With MS-B86bl, we obtain for the point defect V_Mg^{0} in Co3CrMg2S8 (space group #166) (28-atom cell) (remark: not the ground state) a theoretical widest DOS gap near the Fermi level EF of 0.752 eV and a theoretical gap between the highest occupied and lowest unoccupied levels of 0.000 eV. With HSE06, we obtain for the point defect P_Se (site 2 of 2) in ordered HgS0.25Se0.75 (space group #31) (1 in 12) (remark: doubtful) a net spin magnetization integrated over the cell of 1 μB. With PBEsol+DMFT, we obtain for O6Ti2V (space group #136) a max. long-lived d moment (PM state) of 0.937 μB and a max. instantaneous d moment of 1.534 μB. With PBEsol, we obtain for the point defect Sn_Si in Pd5Si2Y2 (space group #123) (1 in 8) a density of electronic states g(E) within roughly 0.4 eV on either side of the Fermi level of 0.354 states/eV per atom. With r²SCAN-L, we obtain for Cl2H12Sr7 (space group #174) a theoretical widest DOS gap near the Fermi level EF of 4.261 eV and a theoretical gap between the highest occupied and lowest unoccupied levels of 4.261 eV. Calculations on Ir4Pd5 (space group #139) with r²SCAN+rVV10 yield a density of electronic states g(E) within roughly 0.4 eV on either side of the Fermi level of 1.320 states/eV per atom. With LDA, we obtain for the (11-20) surface of TlCrVI6 (space group P312) (7.1 Å film) a largest atomic spin magnetic moment of 3.474 μB. With PET-OMAD-S (machine-learned potential), we obtain for HfNTa2 (space group #129) a ΔEf of -0.93 eV/atom. With PBEsol, we obtain for BaEuO5Ti2 (space group #107) a cell volume per atom of 13.2 Å^3/atom. With SG4, we obtain for a (11-20)-cut slab of Cs2I3K (about 10 Å thick ({110} on the underlying cubic axes), with Rb for the outermost Cs) an IP of 5.21 eV. With MS1, we obtain for ScInTe2 (space group R3m) a theoretical energy gap of 0.00 eV. Calculations on MoTa (space group #12) with LDA yield a density of electronic states g(E) within roughly 0.2 eV on either side of the Fermi level of 0.647 states/eV per atom. With MACE-MPA-0 (machine-learned potential), we obtain for ScNbO4 (space group Cmcm) a Voigt–Reuss–Hill shear modulus of 36.63 GPa, a modulus of elasticity (Hill average) of 93.56 GPa, a highest Γ-point phonon frequency of the simulation cell of 861.8 cm⁻¹, a Hill-averaged Poisson ratio of 0.277, a longitudinal acoustic velocity (polycrystalline average) of 5.608 km/s and a vt (polycrystal) of 3.114 km/s. Calculations on the point defect N_i^{0} in P2ScZr (space group #166) (52-atom cell) with optB88-vdW yield a density of electronic states g(E) within roughly 0.4 eV on either side of the Fermi level of 0.339 states/eV per atom. Calculations on F6LiOs (space group #148) with WC yield a total magnetic moment per atom of 0.38 μ_B/atom. With MACE-MPA-0 (machine-learned potential), we obtain for a CoMoTiV(110) slab (space group #99) (4.3 Å film) a γ_surf of 2.12 J m-2. With HSE06, we obtain for MoNb4Ta4 (space group #139) a density of electronic states g(E) within roughly 0.2 eV on either side of the Fermi level of 1.005 states/eV per atom. Calculations on Ti2Ta3Si4 (space group P21/c) with HSE06 yield a cell volume per atom of 15.5 Å^3/atom. Calculations on Ir3La2MnSi4 (space group #115) with HISS yield a density of electronic states g(E) within roughly 0.4 eV on either side of the Fermi level of 0.426 states/eV per atom, a spin polarization near EF of 2.60 % and a largest atomic spin magnetic moment of 4.156 μB. Calculations on the point defect Cl_S (site 1 of 2) in CS3Y4 (space group #139) (1 in 12) with LDA (remark: doubtful: it includes the strain energy of another functional's geometry) yield a substitution energy of 0.97 eV. With PBEsol, we obtain for the point defect V_Ta^{0} in IrO4Ta (space group #12) (48-atom cell, from the pure elements) (remark: doubtful) a ΔEf of 9.14 eV. Calculations on Pb substituting for Ag in AgInSe2 (space group R-3m) (1 in 7) with optB88-vdW (remark: doubtful: it includes the strain energy of another functional's geometry) yield a substitution energy of -1.02 eV. Calculations on the point defect V_Ti^{0} (next to 3 C, 1 N and 2 O) in C4NO3Ti8 (space group #166) (32-atom cell, from the pure elements) with HSE06 (remark: doubtful: it includes the strain energy of another functional's geometry) yield a ΔEf of 4.17 eV. Calculations on the (0001) surface of corundum-type In2O3 (space group R-3c) (4.9 Å film) with LAK yield an electron affinity of 3.99 eV. When In2O3 (Ia-3) is measured, the electron affinity is 4.5 eV.